DFT results

* Zr(NEtMe)4 adsorbed on fluorinated bixbyite Y2O3(111), with 3.1 bridging F per nm², associative (non-dissociative) adsorption at 0.52 nm⁻²: r²SCAN+rVV10 shortest interfacial N-Y bond, adsorbate N to substrate Y 2.57 Å, shortest interfacial Zr-O bond, adsorbate Zr to substrate O 2.17 Å, largest change in zirconium-nitrogen bond length on adsorption 0.119 Å, largest change in carbon-nitrogen bond length on adsorption 0.039 Å, largest change in carbon-hydrogen bond length on adsorption -0.014 Å